Crystal & Space group & Functional & Result \\
\hline
BeCd4Se3Te2 & Imm2 & GGA-PBEsol & ΔH$_{f}$ -0.46 eV atom⁻¹ \\
half-Heusler PtHfGe & F$\bar{4}$3m, no. 216 & DFT-LDA & K$_{0}$ 175 GPa \\